LAK + Landauer transport gives Ag at the Σ3 (112) coherent twin (symmetric tilt about [1-10]) in bcc Mo (substituting for Mo, 8.22 solute atoms per nm²) (remark: the same calculation in r2SCAN missed its lab check on pure metals' clean boundaries; the solute changed the boundary's structure; may not be converged) a specific resistance added to the clean boundary's of 0.413 fΩ m², a specific resistance of 1.09 fΩ m², a mean electron reflection probability of 55.6 % and a Landauer conductance per area of 0.5109 ×10¹⁵ S/m².